Simulation summary

We ran HSE06 on r2SCAN geometries on crystalline AlSb (F-43m) containing 6.25 Mg_Al impurities per hundred Al sites (1.1×10²¹ cm⁻³) (periodically arranged neutral impurities, cell dimensions from r2SCAN+rVV10 for the undoped crystal, no spin-orbit interaction) (remark: not checked against measurements) and found that its energy of the L-point electron valley measured from the conduction-band edge, without doping is 0.191 eV, its L-valley energy relative to the conduction band edge (doped minus undoped) is 0.063 eV, its E_c(Γ) − E_CBM in the undoped host is 0.524 eV and its change in Γ-valley energy upon doping, measured from the conduction band edge is 0.100 eV.